GaAlS3 (C2/m), (001) surface, 20.6 Å film; GGA-PBE; surface energy 0.56 J/m²